{"compound": "4H-polytype SiC(0001) carrying one OH on every surface Si atom", "system": "reaction O-H* + TiCl4 → O-TiCl3* + HCl (first ligand exchange), 0.98 nm² cell", "method": "r2SCAN+rVV10", "remark": "on the hexagonally stacked one of this polytype's two terraces", "slab HOMO energy vs. vacuum before reaction [eV]": -5.80, "slab LUMO energy relative to vacuum before the reaction step [eV]": -3.02, "out-of-plane dipole moment change per cell from the starting surface to the transition state (outward positive) [e Å]": -0.88}
{"compound": "In-Ga-Zn oxide (amorphous, 3:2:1 metal atomic ratio)", "system": "Zn atom (bonded to 4 O; 3.46 Å from the defect) at an O vacancy holding one H (charge +1; as H on metal; the missing O was bonded to 2 In and 1 Ga; nearest metals In at 1.9 Å, In at 2.1 Å, Ga at 2.7 Å, Ga at 3.1 Å and Ga at 3.4 Å)", "method": "HSE06 on r2SCAN geometries", "remark": "such values missed their lab check; a learned potential made the glass", "⁶⁷Zn C_Q [MHz]": 23.1}
{"compound": "a-Si3N4 (4.3 F nm⁻², 4.3 NH nm⁻²)", "system": "etch step (*N)2SiF2 + H(g) → (*N)SiF2• + *NH (H• breaking the Si-N back bond, from the N side; once the site has reacted with 1 HF), at a site with one Si that starts bonded to F at 1.58, F at 1.58, N at 1.72 and N at 1.74 Å, whose 1.74 Å bond breaks, 1.16 nm² cell", "method": "r2SCAN+rVV10", "remark": "its edge-sharing tetrahedra may be unusually reactive; one patch of a glass that a learned potential made; one site of one small amorphous model; the surface is metastable, as it has a lower form", "length of the new nitrogen–hydrogen bond in the reaction product [Å]": 1.02}
{"compound": "the reaction SiH2Br2* → SiHBr2* + H* on W(110)", "method": "harmonic transition-state theory on optB88-vdW//rev-vdW-DF2", "remark": "the same calculation in rev-vdW-DF2 missed its lab check on barriers; it probably has a faster way to split; the saddle is mainly another motion than the bond's breaking; further bonds break past the saddle", "log₁₀ of the forward rate constant kf (s⁻¹) at 200 °C": 11.8, "log₁₀ of the forward rate constant kf (s⁻¹) at 300 °C": 12.0, "log₁₀ of the forward rate constant kf (s⁻¹) at 400 °C": 12.1, "common logarithm of the rate constant of the back reaction in s⁻¹ per site, at 300 °C and unit coverages": 8.8, "log10 of the fraction of gas-phase collisions with the surface that lead to reaction at 300 °C": 0.0}
{"compound": "a single Nb adatom on bare CoSi2(111), ending in a Si-Co-Si trilayer", "method": "rev-vdW-DF2", "remark": "the same calculation in r2SCAN+rVV10 missed its lab check on metal adatoms", "adatom binding energy relative to the free atom (negative = bound) [eV]": -7.623}
{"compound": "SiH4* dissociation into SiH3* and H* on Si-terminated NiSi2(111) with 9.5 preadsorbed Cl atoms per nm²", "system": "1.15 nm² cell", "method": "harmonic transition-state theory on RPBE//rev-vdW-DF2", "remark": "the surface itself rearranges; the layer rearranges into a higher form than its reference, and a lower one may exist", "log₁₀ of the forward rate constant kf (s⁻¹) at 200 °C": -15.0, "log₁₀ of the forward rate constant kf (s⁻¹) at 300 °C": -10.6, "log₁₀ of the forward rate constant kf (s⁻¹) at 400 °C": -7.5, "common logarithm of the rate constant of the back reaction in s⁻¹ per site, at 300 °C and unit coverages": 5.0, "log10 of the reactive uptake coefficient at 300 °C, excluding site blocking by the layer": -24.7}
{"compound": "2H-AlN", "system": "nearest-neighbor Si_Al–O_N pair, charge +1, spin 1/2, about Cs symmetry, nucleus: Al with 4 N at 1.88 to 1.91 Å, 2.99 Å from the atom with the most spin, mean of 2 alike", "method": "PBEsol on HSE06 geometries", "remark": "this charge is never the stable one", "²⁷Al CQ [MHz]": 3.68, "atomic spin population (Voronoi partitioning) [electrons]": 0.009}
{"compound": "thermal ALD of CuAl2 on Al-terminated θ-CuAl2(001) from Cu(hfac)(cod), then Al(CH3)2Cl, then H2", "system": "doses: 10 Pa for 2 s then 100 Pa for 10 s then 100 Pa for 10 s, with 5 s purges, cod: 1,5-cyclooctadiene, hfac: hexafluoroacetylacetonate", "method": "a mean-field microkinetic model on rev-vdW-DF2 (worse than guessing on published processes)", "remark": "this model missed its lab check; the precursor already loosens a ligand as it lands; the model has no sink for the precursor's carbon, so any that stays limits growth; saturation is unsure, as dense layers rebuild the surface; no growth of CuAl2, with solid C favoured; that may be false, as this functional puts deposition too far uphill", "net number of Al atoms deposited per unit area per cycle at 100 °C [atoms/nm²]": 0.00, "net number of Cu atoms deposited per unit area per cycle at 100 °C [atoms/nm²]": 0.00, "net number of Al atoms deposited per unit area per cycle at 200 °C [atoms/nm²]": 0.00, "net number of Cu atoms deposited per unit area per cycle at 200 °C [atoms/nm²]": 0.00}
{"compound": "diffusion of the interstitial Cu along the Σ17 (410)[001] symmetric tilt grain boundary in rock-salt TiN", "method": "RPBE", "remark": "not checked against measurements; not relaxed in its magnetic state", "segregation energy relative to the same defect in bulk TiN (negative = favourable) [eV]": -6.68}
{"compound": "bare InP (110) substrate", "system": "surface In atom (bonded to 2 P, and to N of the adsorbate; 0.7 Å below the adsorbate-free surface's top heavy atom) beside reacted NF3 (split into N (on In and P), 2 × F (on P) and F (on In)), coverage 0.68 per nm²", "method": "r2SCAN ΔSCF on r2SCAN+rVV10 geometries", "remark": "its lab check passed, but had no case like this; other products may be lower", "In 3d5/2 binding energy shift relative to the substrate peak [eV]": 0.78, "In 3d5/2 XPS shift due to initial-state effects, measured from the substrate's own peak [eV]": 0.48, "final-state term of ΔEB(In 3d5/2) relative to the substrate peak [eV]": 0.30}
{"compound": "fluorinated monoclinic HfO2(-111), with 18.3 F per nm²", "system": "recoil ejection of F from the surface, kick 25° from the outward normal at a random open azimuth to the F atom, which has 1 F-Hf bond to the surface and is outermost, 1.31 nm² cell at 0 K", "method": "DFT (r2SCAN)", "remark": "not checked against measurements", "energy cost of removing a neutral fluorine atom with all atomic positions fixed [eV]": 7.15}
{"compound": "aqueous cleavage of the Si-N bond of Si(OSiH3)2(NH2)-NHSiH3 (a cluster model of silicon oxynitride) by HO2⁻ (keeping its O-O bond)", "system": "3 further explicit waters, etchant at 1 mol/L, associative path", "method": "ωB97M-V/SMD//B3LYP-D4", "remark": "this method missed its lab check; probably overstates the barrier, as another protonated group would leave first; ωB97M-V's Si-N barriers are far below those from measured etch rates", "gas-phase electronic component of the free-energy barrier at 25 °C [kJ/mol]": 31.0, "implicit solvation contribution to the free energy barrier at 25 °C [kJ/mol]": 14.5, "zero-point vibrational energy (ZPVE) contribution to the Gibbs energy of activation at 25 °C [kJ/mol]": -7.1, "thermal enthalpy term in the activation free energy at 25 °C [kJ/mol]": -0.9, "activation entropy term −TΔS‡ at 25 °C [kJ/mol]": 1.9}